Calculated properties

Calculations on IrRuSi4 (R-3m) with PBE (remark: doubtful) yield a mean distance to the nearest neighbour of 2.459 Å, a lattice constant a of 4.019 Å and a lattice constant c of 19.87 Å.
With PBE, we obtain for an isolated sheet of VSeTe a mean distance to the nearest neighbour of 2.575 Å, a height between the outermost atoms of 3.534 Å, a lattice constant a of 3.462 Å, a lattice constant b of 6.002 Å and a mean distance from the V site to its 6 nearest neighbours of 2.614 Å.